First-principles data

We ran r²SCAN+SOC on cubic SrNaIn2 (space group Fm-3m, #225) and found that its N(E) within ~0.4 eV of E_F is 0.462 states/eV per atom.
When tetragonal Ni4Co (space group I4/m, #87) is calculated with PBEsol, the ΔE_f is 0.00 eV atom⁻¹.
We ran SevenNet-l3i5 (machine-learned potential) on a sheet of HfSTe (remark: doubtful: it includes the strain energy of another functional's geometry) and found that its ΔE_f is -1.20 eV atom⁻¹.
When trigonal CdHgZn2Te4 (space group P3m1, #156) (superlattice period 1 + 1) is calculated with Stillinger-Weber (force field), the elastic constant C44 is 15.00 GPa.
When a 2D slab of WTe2 (2L, θ = 180°, Te-over-hollow registry) is calculated with PBEsol, the ionisation energy is 4.71 eV.
When a sheet of SnBiSbTe4 (two layers, parallel, Te over Bi) is calculated with LDA (remark: doubtful), the conduction band minimum below the vacuum level is 4.55 eV.
We ran r²SCAN+rVV10 on monoclinic HfTiSiGe (space group Pm, #6) (remark: doubtful: it includes the strain energy of another functional's geometry) and found that its ΔE_f is -0.76 eV atom⁻¹.
We ran PBEsol on tetragonal AlInB4P4As2 (space group P-4m2, #115) (superlattice period 2 + 2) and found that its theoretical density is 4.081 g/cm^3, its avg. NN distance r_NN is 2.098 Å, its unit-cell parameter a is 3.466 Å, its lattice parameter c is 31.09 Å, its avg. distance from In to its 4 NNs is 2.471 Å and its avg. distance from Al to its 4 NNs is 2.314 Å.
We ran PBE on hexagonal TaCuS2 (space group P6_3mc, #186) and found that its ΔE_f is -0.77 eV atom⁻¹.
We ran HSEsol on a 2D slab of BiSbTe3 (remark: doubtful) and found that its ionisation energy is 5.52 eV.
We ran PBE+D3(BJ) on a 2D slab of GaS (2L, θ = 180°, S-over-hollow registry) and found that its bilayer E_bind per unit area is 0.278 J/m^2.
We ran LDA on a 2D slab of GeSSe (bilayer, 180° twist, S on top of S) and found that its bilayer E_bind per unit area is 0.203 J/m^2.
When Zr2CS MAX phase is calculated with MACE-MPA-0 (machine-learned potential), the ΔE_f is -1.38 eV atom⁻¹.
When tetragonal TiWCo4Al2 (space group P4/mmm, #123) (superlattice period 1 + 1) is calculated with PW91 (remark: doubtful: it includes the strain energy of another functional's geometry), the ΔE_f is -0.32 eV atom⁻¹.
We ran r²SCAN+D3(BJ) on orthorhombic ordered Si0.5Ge0.5S2 (space group Pccm, #49) (superlattice period 1 + 1) and found that its average electron effective mass is 0.84 mₑ.
We ran PBE0@PBE on a sheet of HfSe2 (two layers, parallel, Se over Hf) and found that its theoretical E_g^dir is 3.065 eV.